Calculated properties

Within DFT-r2SCAN, a slab model of the (0001) surface of Ti₆Al₂O (thickness ≈ 9 Å, indices referred to the ordered cell, Hf substituted for the outermost Ti) is found to have a calculated band gap of 0.00 eV.
Within DFT-PBEsol, a neutral oxygen interstitial (Oᵢ) in ScZr₂InN (P4/mmm) (calculated in a cell of 30 atoms) is found to have a density of states within about 0.4 eV of the Fermi level of 0.591 states/eV per atom.